* perovskite-type BaTiO3 with 2 Y on the Ti sublattice and 1 vacancy on the O sublattice per 8 formula units, lowest-energy config. found, stress = 0, SG P1, pseudocubic a ≤ b ≤ c: DFT (LDA) (remark: the same calculation in PBEsol on the r2SCAN+rVV10 structure missed its lab check) optical dielectric constant ε_opt (E ∥ a) 5.22, high-frequency relative permittivity ε_∞ in the b direction 5.22, ε_∞ (E ∥ c) 5.06
* rutile phase of TiO2, (001) epi film, biaxial strain +3%, SG I-4, ideal rutile axes a ≤ b: PBEsol on r²SCAN+rVV10 geometries (remark: this method missed its lab check) optical dielectric constant ε_opt (E ∥ a) 6.58, high-frequency relative permittivity ε_∞ in the b direction 6.58, ε_∞ (E ∥ c) 8.49
* anatase-phase TiO2 in which cerium replaces 2 of the titanium atoms in 8 formula units, one SQS realization, zero-stress geometry, s.g. P-1, axes in the parent anatase setting with a ≤ b: DFT-PBEsol (remark: the same calculation in PBEsol on the r2SCAN+rVV10 structure missed its lab check; the anatase cell is partly reconstructed) optical dielectric constant ε_opt (E ∥ a) 6.59, high-frequency relative permittivity ε_∞ in the b direction 7.06, ε_∞ (E ∥ c) 6.27
* perovskite-phase SrZrO3, P21/m film in (001) orientation, strained -3% along both in-plane directions, a ≤ b in the pseudocubic basis: DFT-PBEsol (remark: the same calculation in PBEsol on the r2SCAN+rVV10 structure missed its lab check) optical dielectric constant ε_opt (E ∥ a) 4.68, high-frequency relative permittivity ε_∞ in the b direction 4.66, ε_∞ (E ∥ c) 4.71
* perovskite SrTiO3 with 1 N and 1 F both substituting for O per 4 formula units, lowest-energy config. found, stress = 0, SG P1, pseudocubic a ≤ b ≤ c: DFT-PBEsol (remark: the same calculation in PBEsol on the r2SCAN+rVV10 structure missed its lab check; functionals give different space groups) optical dielectric constant ε_opt (E ∥ a) 6.03, high-frequency relative permittivity ε_∞ in the b direction 6.06, ε_∞ (E ∥ c) 6.03
* rutile phase of TiO2, (111) film coherently strained to IrO2, space group Cm, axes of the ideal rutile cell with a ≤ b: DFT (LDA) (remark: the same calculation in PBEsol on the r2SCAN+rVV10 structure missed its lab check; its symmetry isn't settled) optical dielectric constant ε_opt (E ∥ a) 7.30, high-frequency relative permittivity ε_∞ in the b direction 7.30, ε_∞ (E ∥ c) 8.62
* perovskite-phase SrTiO3, (110) film at -2% biaxial strain, space group Imma, pseudocubic axes a ≤ b: DFT (LDA) (remark: the same calculation in PBEsol on the r2SCAN+rVV10 structure missed its lab check) optical dielectric constant ε_opt (E ∥ a) 6.38, high-frequency relative permittivity ε_∞ in the b direction 6.38, ε_∞ (E ∥ c) 6.33
* (La, Al) co-substituted perovskite SrTiO3 (1 La on Sr sites and 1 Al on Ti sites per 4 formula units), lowest arrangement found, (111) film at 0% biaxial strain, space group P1, pseudocubic axes a ≤ b ≤ c: DFT-PBEsol (remark: the same calculation in PBEsol on the r2SCAN+rVV10 structure missed its lab check; for one orientation of the dopants) optical dielectric constant ε_opt (E ∥ a) 5.63, high-frequency relative permittivity ε_∞ in the b direction 5.73, ε_∞ (E ∥ c) 5.70
* perovskite CaTiO3 with 2 La for Ca and 1 Ca vacancy in 8 formula units, lowest arrangement found, stress-free, space group Pmm2, pseudocubic axes a ≤ b ≤ c: PBEsol on r²SCAN+rVV10 geometries (remark: this method missed its lab check) optical dielectric constant ε_opt (E ∥ a) 5.99, high-frequency relative permittivity ε_∞ in the b direction 6.24, ε_∞ (E ∥ c) 5.82
* TiO2 in the rutile structure with Mg on 1 of the Ti sites and H on 2 of the interstitial sites in 8 formula units, most stable of the configurations tested, unstressed, monoclinic Cm, axes as in ideal rutile with a ≤ b: PBEsol on r²SCAN+rVV10 geometries (remark: this method missed its lab check) optical dielectric constant ε_opt (E ∥ a) 6.02, high-frequency relative permittivity ε_∞ in the b direction 6.08, ε_∞ (E ∥ c) 7.12
* Ruddlesden-Popper Ca4Sn3O10, stress-free, space group P21/c, the ideal Ruddlesden-Popper cell's axes a ≤ b: DFT-PBEsol (remark: the same calculation in PBEsol on the r2SCAN+rVV10 structure missed its lab check; the Ruddlesden-Popper cell can't hold tilts that may lower it) optical dielectric constant ε_opt (E ∥ a) 4.21, high-frequency relative permittivity ε_∞ in the b direction 4.21, ε_∞ (E ∥ c) 4.14
* rutile-structured TiO2 with 2 aluminum substituted for titanium and 1 missing oxygen atom per 8 formula units, film orientation: (100), biaxial strain: -1%, space group: P1, configuration: lowest in energy found, axes: ideal rutile cell: PBEsol on r²SCAN+rVV10 geometries (remark: this method missed its lab check) optical dielectric constant ε_opt (E ∥ a) 5.62, high-frequency relative permittivity ε_∞ in the b direction 5.52, ε_∞ (E ∥ c) 6.51
* anatase TiO2 with gallium replacing 3 of the titanium atoms and 1 gallium interstitial in every 12 formula units, relaxed to zero stress, lowest-energy configuration sampled, SG P1, axes as in ideal anatase, a ≤ b: PBEsol on r²SCAN+rVV10 geometries (remark: this method missed its lab check) optical dielectric constant ε_opt (E ∥ a) 5.85, high-frequency relative permittivity ε_∞ in the b direction 5.83, ε_∞ (E ∥ c) 5.54
* rutile-structured TiO2 with 1 magnesium substituted for titanium and 1 missing oxygen atom per 8 formula units, coherent (110) epitaxy on SnO2, most stable of the configurations tested, P1, ideal rutile setting with a ≤ b: PBEsol on r²SCAN+rVV10 geometries (remark: this method missed its lab check; for one orientation of the dopants) optical dielectric constant ε_opt (E ∥ a) 5.65, high-frequency relative permittivity ε_∞ in the b direction 5.65, ε_∞ (E ∥ c) 5.92
* Ruddlesden-Popper-type Ba3Hf2O7, fully relaxed, space group I4/mmm, axes of the ideal Ruddlesden-Popper cell with a ≤ b: PBEsol on r²SCAN+rVV10 geometries (remark: this method missed its lab check) optical dielectric constant ε_opt (E ∥ a) 4.52, high-frequency relative permittivity ε_∞ in the b direction 4.52, ε_∞ (E ∥ c) 4.57
* perovskite-type BaTiO3 with 1 Ca on the Ti sublattice and 1 vacancy on the O sublattice per 8 formula units, lowest-energy config. found, stress = 0, SG P1, pseudocubic a ≤ b ≤ c: PBEsol on r²SCAN+rVV10 geometries (remark: this method missed its lab check; a lower form of the perovskite cell exists; functionals give different space groups) optical dielectric constant ε_opt (E ∥ a) 5.49, high-frequency relative permittivity ε_∞ in the b direction 5.04, ε_∞ (E ∥ c) 5.07
* rutile cell of 8 TiO2 formula units in which hafnium replaces 1 of the titanium atoms, coherent epitaxial (101) film on RuO2 substrate, space group P-1, parent rutile axes: PBEsol on r²SCAN+rVV10 geometries (remark: this method missed its lab check; for one orientation of the dopants) optical dielectric constant ε_opt (E ∥ a) 7.14, high-frequency relative permittivity ε_∞ in the b direction 6.89, ε_∞ (E ∥ c) 8.13
* rutile cell of 8 TiO2 formula units in which silicon replaces 1 of the titanium atoms, (001) epi film, biaxial strain 0%, SG C2/m, ideal rutile axes a ≤ b: DFT-PBEsol (remark: the same calculation in PBEsol on the r2SCAN+rVV10 structure missed its lab check) optical dielectric constant ε_opt (E ∥ a) 6.61, high-frequency relative permittivity ε_∞ in the b direction 6.61, ε_∞ (E ∥ c) 7.98
* Ruddlesden-Popper Sr5Ti4O13, (001) film at -0.5% biaxial strain, space group Ccce, the ideal Ruddlesden-Popper cell's axes a ≤ b: PBEsol on r²SCAN+rVV10 geometries (remark: this method missed its lab check) optical dielectric constant ε_opt (E ∥ a) 5.89, high-frequency relative permittivity ε_∞ in the b direction 5.89, ε_∞ (E ∥ c) 5.65
* (La, Ga) co-substituted perovskite SrTiO3 (1 La on Sr sites and 1 Ga on Ti sites per 8 formula units), single SQS, zero stress, space group P1, pseudocubic axes with a ≤ b ≤ c: PBEsol on r²SCAN+rVV10 geometries (remark: this method missed its lab check; its symmetry isn't settled) optical dielectric constant ε_opt (E ∥ a) 5.97, high-frequency relative permittivity ε_∞ in the b direction 6.00, ε_∞ (E ∥ c) 6.01
* Ruddlesden-Popper Sr3Ti2O7 with 2 Sr replaced by La and 2 Ti replaced by Al per 2 formula units, lowest arrangement found, stress-free, space group Cmcm, the ideal Ruddlesden-Popper cell's axes a ≤ b: DFT (LDA) (remark: the same calculation in PBEsol on the r2SCAN+rVV10 structure missed its lab check) optical dielectric constant ε_opt (E ∥ a) 4.86, high-frequency relative permittivity ε_∞ in the b direction 4.86, ε_∞ (E ∥ c) 4.69
* perovskite SrHfO3 with 1 Sc for Hf and 1 F for O in 8 formula units, lowest arrangement found, stress-free, space group P1, pseudocubic axes a ≤ b ≤ c: PBEsol on r²SCAN+rVV10 geometries (remark: this method missed its lab check) optical dielectric constant ε_opt (E ∥ a) 4.38, high-frequency relative permittivity ε_∞ in the b direction 4.28, ε_∞ (E ∥ c) 4.39
* NaCl-type MgO with 4 Be substituted for Mg per 16 formula units, epitaxial (001) film, in-plane biaxial strain of 0%, single quasirandom supercell with P1 symmetry, a ≤ b in pseudocubic notation: DFT-PBEsol (remark: the same calculation in PBEsol on the r2SCAN+rVV10 structure missed its lab check) optical dielectric constant ε_opt (E ∥ a) 3.19, high-frequency relative permittivity ε_∞ in the b direction 3.20, ε_∞ (E ∥ c) 3.19
* rutile TiO2 with 1 Al for Ti and 1 F for O in 8 formula units, lowest arrangement found, (001) film at -2% biaxial strain, space group Cm, the ideal rutile cell's axes a ≤ b: PBEsol on r²SCAN+rVV10 geometries (remark: this method missed its lab check) optical dielectric constant ε_opt (E ∥ a) 6.51, high-frequency relative permittivity ε_∞ in the b direction 6.51, ε_∞ (E ∥ c) 7.38
* rutile phase of TiO2, (100) film strained 50% of the way to the lattice of MoO2, space group C2, the ideal rutile cell's axes: DFT-PBEsol (remark: the same calculation in PBEsol on the r2SCAN+rVV10 structure missed its lab check; its symmetry isn't settled) optical dielectric constant ε_opt (E ∥ a) 6.92, high-frequency relative permittivity ε_∞ in the b direction 7.11, ε_∞ (E ∥ c) 8.73
* a (111) superlattice of perovskite SrTiO3 and CaHfO3, 1 and 1 cation planes in turn, stress-free, space group Pc, pseudocubic axes a ≤ b ≤ c: DFT-PBEsol (remark: the same calculation in PBEsol on the r2SCAN+rVV10 structure missed its lab check) optical dielectric constant ε_opt (E ∥ a) 5.22, high-frequency relative permittivity ε_∞ in the b direction 5.24, ε_∞ (E ∥ c) 5.24
* N-substituted SrHfO3 perovskite (2 N replacing O, 1 O vacancy, 8-f.u. cell), lowest-energy config. found, stress = 0, SG P1, pseudocubic a ≤ b ≤ c: PBEsol on r²SCAN+rVV10 geometries (remark: this method missed its lab check) optical dielectric constant ε_opt (E ∥ a) 4.53, high-frequency relative permittivity ε_∞ in the b direction 4.71, ε_∞ (E ∥ c) 4.77
* beryllium- and tungsten-doped TiO2 anatase (1 Be and 1 W in place of titanium in 8 formula units), relaxed to zero stress, lowest-energy configuration sampled, SG P1, axes as in ideal anatase, a ≤ b: DFT (LDA) (remark: the same calculation in PBEsol on the r2SCAN+rVV10 structure missed its lab check) optical dielectric constant ε_opt (E ∥ a) 6.23, high-frequency relative permittivity ε_∞ in the b direction 6.36, ε_∞ (E ∥ c) 5.83
* perovskite BaSnO3, stress-free, space group Pm-3m, pseudocubic axes a ≤ b ≤ c: r²SCAN+rVV10 (remark: not checked against measurements; from finite fields, so perhaps 2-3% low) optical dielectric constant ε_opt (E ∥ a) 4.12, high-frequency relative permittivity ε_∞ in the b direction 4.12, ε_∞ (E ∥ c) 4.33
* perovskite SrTiO3 with 1 Ga for Ti and 1 interstitial H in 8 formula units, lowest arrangement found, stress-free, space group Pm, pseudocubic axes a ≤ b ≤ c: DFT (LDA) (remark: the same calculation in PBEsol on the r2SCAN+rVV10 structure missed its lab check) optical dielectric constant ε_opt (E ∥ a) 5.84, high-frequency relative permittivity ε_∞ in the b direction 5.74, ε_∞ (E ∥ c) 5.95
* TiO2 in the rutile structure with La on 2 of the Ti sites and Li on 2 of the interstitial sites in 8 formula units, lowest arrangement found, stress-free, space group Ima2, the ideal rutile cell's axes a ≤ b: DFT (LDA) (remark: the same calculation in PBEsol on the r2SCAN+rVV10 structure missed its lab check) optical dielectric constant ε_opt (E ∥ a) 5.29, high-frequency relative permittivity ε_∞ in the b direction 5.29, ε_∞ (E ∥ c) 5.41
* perovskite-phase SrSnO3, (111)-oriented film under -2% biaxial strain, space group P21/c, pseudocubic setting with a ≤ b ≤ c: PBEsol on r²SCAN+rVV10 geometries (remark: this method missed its lab check) optical dielectric constant ε_opt (E ∥ a) 4.34, high-frequency relative permittivity ε_∞ in the b direction 4.36, ε_∞ (E ∥ c) 4.36